SevenNet-l3i5 (machine-learned potential) predicts that GaAl3SbAs3 (R3m) has a lowest optical phonon at the zone centre (negative if imaginary) of 46.54 cm⁻¹.
GGA-PBEsol predicts that MgAg2GeO4 (I-4) (remark: without LO-TO splitting) has a top optical phonon of 737 cm-1.
r²SCAN predicts that ScIrSn (F-43m) has a density of 9.284 g/cm³, a mean distance to the nearest neighbour of 2.745 Å, a lattice constant a of 6.338 Å and a mean distance from the Ir site to its 8 nearest neighbours of 2.745 Å.
GGA-PBEsol gives La2RuRhGe2 (P-4m2) a resistivity times mean free path, ρλ (in the basal plane) of 26.21 10⁻¹⁶ Ω m², a resistivity times mean free path, ρλ (along c) of 20.36 10⁻¹⁶ Ω m², a Poisson's ratio (Hill average) of 0.286, a longitudinal speed of sound in a polycrystal of 4.031 km/s, a transverse speed of sound in a polycrystal of 2.206 km/s and an elastic Debye temperature of 264.5 K.
TPSS gives Ni2In-type CaH2 (P63/mmc) (started as Cmcm) an energy relative to the Pnma structure of 52.08 meV/atom.
PET-OMAD-S (machine-learned potential) predicts that Na2InAlSe2S2 (C2) has a transverse speed of sound in a polycrystal of 1.567 km/s and an elastic Debye temperature of 177.7 K.
GGA-PBEsol predicts that BaMgZn2 (Amm2) has a density of states within about 0.2 eV of the Fermi level of 0.622 states/eV per atom, a mean Fermi velocity of 4.800 10⁵ m/s, a shear modulus (Hill average) of 11.06 GPa, a Young's modulus (Hill average) of 29.15 GPa, a Drude plasma energy (mean over directions) of 4.181 eV and a resistivity times mean free path, ρλ (mean over directions) of 15.89 10⁻¹⁶ Ω m².
r²SCAN predicts that Ta4NiCo (I422) (+0.5% uniaxial strain along [001]) has a volume of 15.4 Å³/atom.
HSE gives Bi4Se3O4 (Amm2) a longest distance from O to its first shell of neighbours of 2.465 Å.
PET-OMat-S+D3(BJ) (machine-learned potential) predicts that 1T-HfSe2 (P-3m1) ((0001) biaxial strain, ε∥ = +1.5%, ε⊥ = 0) has an energy relative to the unstrained cell of 5.002 meV/atom and a mean in-plane stress, positive in tension of 2.117 GPa.
HISS predicts that In5PAs2Sb2 (C2/m) has a computed band gap of 0.00 eV.
HISS predicts that TaRh2Ga (I4/mmm) (on the lattice of HfRh2Ga) has a computed band gap of 0.00 eV.
r2SCAN+rVV10 predicts that VSn2I6 (C2/m) has a hole mass (harmonic mean over directions) of 0.868 m_e and a largest spin moment on one atom of 2.798 μB.
r²SCAN predicts that MoP (P-6m2) (+1.6% uniaxial strain along [1-100]) has a density of states within about 0.2 eV of the Fermi level of 0.393 states/eV per atom, a mean Fermi velocity of 6.145 10⁵ m/s, an energy relative to the unstrained cell of 3.338 meV/atom and a uniaxial stress, positive in tension of 4.631 GPa.
r2SCAN+rVV10 gives PbGe2Br6 (C2/m) an energy of formation of -0.90 eV/atom.
PET-OMAD-S (machine-learned potential) gives Mg4ZnCd3In4 (P-43m) (remark: without LO-TO splitting) a top optical phonon of 205 cm-1.